Calculated properties

Crystal; Space group; System; Functional; Result; measured
lanthanum scandate (LaScO₃); No. 194; ε = +3% along [0001], all other strain components zero; PBEsol; "lowest zone-center optical phonon frequency (negative if imaginary) 74.39 1/cm; average ε∞ 4.468"; -
Lu₄In₄AlGaN₁₀; No. 6; -; PET-MAD-S 1.6 (machine-learned potential); lowest zone-center optical phonon frequency (negative if imaginary) 60.34 1/cm; -
BaSr₂Zr₃O₉; No. 164; -; SevenNet-0 (machine-learned potential); lowest zone-center optical phonon frequency (negative if imaginary) -126.5 1/cm; -
GeSi₃; No. 156; under biaxial strain of +1% in the (10-10) plane; SevenNet-0 (machine-learned potential); lowest zone-center optical phonon frequency (negative if imaginary) 115.0 1/cm; -
L12 Pd₃Au; No. 221; -; LDA; lowest zone-center optical phonon frequency (negative if imaginary) 132.2 1/cm; -
In2CTe; R3m; -; PBE+D4; lowest zone-center optical phonon frequency (negative if imaginary) 51.72 1/cm; -
cubic PbTiO3; Pm-3m; -; PBE; lowest zone-center optical phonon frequency (negative if imaginary) -176.1 1/cm; -
Al2PSb; R3m; +1.6% biaxial strain in the (0001) plane; PBE; lowest zone-center optical phonon frequency (negative if imaginary) 78.46 1/cm; -
TaSbO₅; No. 10; -; PBEsol; lowest zone-center optical phonon frequency (negative if imaginary) -83.86 1/cm; -
ZrSe2; P-3m1; -1% uniaxial strain along [1-100]; LDA; lowest zone-center optical phonon frequency (negative if imaginary) 105.9 1/cm; -
silicon dioxide (SiO₂); No. 20; -; LDA; "lowest zone-center optical phonon frequency (negative if imaginary) 51.64 1/cm; average ε∞ 2.252; orientationally averaged refractive index in the long-wavelength limit 1.500"; "SiO2 (amorphous): electronic permittivity 2.13 (293 K, square of refractive index); SiO2 (quartz, P3121): refractive index 1.54 (rounded)"
SiGe; No. 164; under biaxial strain of +4.5% in the (0001) plane; PET-OMAD-S (machine-learned potential); lowest zone-center optical phonon frequency (negative if imaginary) 48.00 1/cm; -
SnWO₅; No. 9; -; PBEsol; lowest zone-center optical phonon frequency (negative if imaginary) 92.64 1/cm; -
wurtzite silicon carbide; -; -; rSCAN; lowest zone-center optical phonon frequency (negative if imaginary) 271.6 1/cm; -
WMoSe₂Te₂; No. 156; ε_biax = +2.25% in the (0001) plane, all other strains zero; PBE+D3(BJ); lowest zone-center optical phonon frequency (negative if imaginary) 26.18 1/cm; -
HfSiC2; Cm; -; SevenNet-0 (machine-learned potential); lowest zone-center optical phonon frequency (negative if imaginary) 40.61 1/cm; -